{"compound": "Zr3SnN", "space_group": "Cmcm", "method": "r2SCAN", "nearest-neighbour bond length d(Zr–N) [Å]": 2.28, "nearest-neighbour bond length d(Zr–Sn) [Å]": 2.97}
{"compound": "CaLa2YIr", "space_group": "P4/mmm", "method": "r2SCAN", "DOS at EF [per eV per atom]": 1.33}